amorphous SiO2 with 4.1 OH per nm², reaction O-H* + HfCp(NMe2)3 → O-Hf(C5H5)(NMe2)2* + HNMe2 (HfCp(NMe2)3 = (cyclopentadienyl)tris(dimethylamido)hafnium) at a full inhibitor layer of 2,2,6,6-tetramethyl-3,5-heptanedione (enol) (bound by Hthd + OH* → C11H19O2* + H2O; 1.4 per nm²), 1.45 nm² cell; r²SCAN+rVV10 (remark: one patch of a glass that a learned potential made; the reference layer relaxed to a lower form; the slab has a lower form); Bader charge of the reacting O atom at the transition state -1.59 e; Bader charge of the reacting H atom at the transition state 0.48 e; Bader charge of the reacting Hf atom at the transition state 2.36 e; Bader charge of the reacting N atom at the transition state -1.23 e
borophosphosilicate glass (BPSG) with 3 B and 2 P atoms per 14 Si atoms (Si28B6P4O75 cell), reaction B-O + HF → B-F + H-O of one molecule with one B-O bond, mean over 3 typical bonds; rev-vdW-DF2 on r²SCAN+rVV10 geometries (remark: barely checked against measurements; the glass is a bond-switching model; probably about 0.2 eV too low, to judge by coupled cluster on molecules; at some sites the attacked bond doesn't fully break); transition-state energy (relative to the free gas and the empty glass) 0.84 eV; activation barrier (from the molecule's lowest state beside the bond) 1.29 eV
amorphous In-Ga-Zn oxide (In:Ga:Zn = 1:1:4), Zn atom (bonded to 4 O; 2.50 Å from the defect) at an O vacancy holding two H (charge +2; as one H on metal and a hydroxyl; the missing O was bonded to 1 In and 3 Zn; nearest metals Zn at 1.9 Å, Zn at 2.0 Å, Zn at 2.4 Å, In at 2.6 Å and Ga at 3.1 Å); DFT (r2SCAN) (remark: such values missed their lab check; a learned potential made the glass); quadrupole coupling C_Q of ⁶⁷Zn -20.0 MHz; field-gradient asymmetry η 0.57
reaction Cu(dmap)* + H* → Cu* + Hdmap* on Al-terminated θ-CuAl2(001), Hdmap: 1-dimethylamino-2-propanol, dmap: 1-dimethylamino-2-propoxide; optB88-vdW//rev-vdW-DF2 (remark: this method puts whole depositions too far uphill; the surface itself rearranges); reaction energy (each species adsorbed separately) 1.18 eV
bare Ru(0001) versus methylated amorphous SiO2 (a model of SiOCH), with 2.8 Si-CH3 and 1.4 OH per nm², initial uptake of (1-ethyl-1,4-cyclohexadiene)(ethylbenzene)ruthenium with no inhibitor, precursor at 10 Pa; transition-state theory on optB88-vdW//r²SCAN+rVV10 (no better than guessing on published processes) (remark: r2SCAN+rVV10 missed its lab check on sticking probabilities; first steps on ideal surfaces, not a film's selectivity; one patch of a glass that a learned potential made; the limits are for a further step that takes 1 s or no time; the slab may have a lower form; this approach missed its lab check on selectivity; uptake on Ru(0001) may be too high; uptake on SiOCH may be too low); lower limit of log10 of the uptake rate on Ru(0001) over that on SiOCH (150 °C) 8.7; lower limit of log10 of the uptake rate on Ru(0001) over that on SiOCH (250 °C) 8.3; lower limit of log10 of the uptake rate on Ru(0001) over that on SiOCH (350 °C) 7.9; upper limit of log10 of the uptake rate on Ru(0001) over that on SiOCH (150 °C) 10.7; upper limit of log10 of the uptake rate on Ru(0001) over that on SiOCH (250 °C) 12.4; upper limit of log10 of the uptake rate on Ru(0001) over that on SiOCH (350 °C) 12.8
alpha-Al2O3, manganese dopant on an aluminum site, in its lowest form at each charge; DFT (r2SCAN) (remark: not checked against measurements); transition level above valence band (+1/0) 2.48 eV; pressure coefficient of the transition level's height above the valence band (+1/0) 16 meV/GPa; pressure coefficient of the transition level's depth below the conduction band (+1/0) 34 meV/GPa
NiSi2 in Fm-3m, free-standing 1.14 nm thick (110) film, 6 atomic layers, 300 K, current along [001]; PBEsol on rescaled r²SCAN geometries (remark: not checked against measurements); ballistic conductance per width (Fermi level shifted by -0.2 eV) 7.24 G₀/nm; ballistic conductance per width (Fermi level shifted by -0.1 eV) 7.69 G₀/nm; ballistic conductance per width (Fermi level shifted by +0.1 eV) 7.80 G₀/nm; ballistic conductance per width (Fermi level shifted by +0.2 eV) 8.20 G₀/nm
Zn at the (114)[1-10] Σ9 STGB of bcc Mo, substituting for Mo, 1.19 solute atoms per nm²; PBEsol + Landauer transport (remark: the same calculation in r2SCAN missed its lab check on pure metals' clean boundaries; may not be converged); specific resistance added to the clean boundary's -0.020 fΩ m²; specific resistance 0.819 fΩ m²; mean electron reflection probability 51.0 %; Landauer conductance per area 0.6225 ×10¹⁵ S/m²